Computed values

GaCuMn$_2$ (#216) was studied in DFT (PBEsol), where its total magnetic moment per atom equals 0.08 μ_B/atom.
CuNiCo$_4$ (#174) was studied in DFT (PBEsol), where its total magnetic moment per atom equals 1.19 μ_B/atom.
Within MS1, B2 MnPd (Pm-3m) (-1% biaxial strain in the (111) plane) (remark: not the ground state) is found to have a total magnetic moment per atom of 2.29 μ_B/atom.
Within r2SCAN+D3(BJ), V$_3$S$_2$Se$_4$ (#156) (on the lattice of Mo3S2Se4) is found to have a total magnetic moment per atom of 0.33 μ_B/atom.
Pd$_2$Co$_2$Si (#65) was studied in MVS, where its total magnetic moment per atom equals 0.71 μ_B/atom.
W$_3$VS$_4$Te$_4$ (#156) was studied in DFT (PBEsol), where its total magnetic moment per atom equals 0.05 μ_B/atom.
Cr3Co4 (I4/mmm) was studied in DFT (PBEsol) (remark: doubtful: it relaxed to a cell whose proportions differ from the given one's by over 8%), where its total magnetic moment per atom equals 0.73 μ_B/atom.
Within SOGGA11, LaCrCl2F4 (I4/mmm) (+2% biaxial strain in the (001) plane) is found to have a total magnetic moment per atom of 0.38 μ_B/atom.
VZrS$_3$Se (#6) (-1.5% uniaxial strain along [010]) was studied in hybrid DFT (HSE06), where its total magnetic moment per atom equals 0.17 μ_B/atom.
Within DFT (PBEsol), Hf2FeIr (P4/mmm) is found to have a total magnetic moment per atom of 0.18 μ_B/atom.
Within r2SCAN+rVV10, Ni3Au (P63/mmc) is found to have a total magnetic moment per atom of 0.51 μ_B/atom. When Ni0.75Au0.25 (alloy, Fm-3m) is measured, the saturation moment per atom is 0.32 μB (quenched solid solution, from saturation magnetisation extrapolated to 0 K).
Mn$_3$Ba$_2$O$_5$ (#71) was studied in DFT (PBEsol), where its total magnetic moment per atom equals 1.31 μ_B/atom.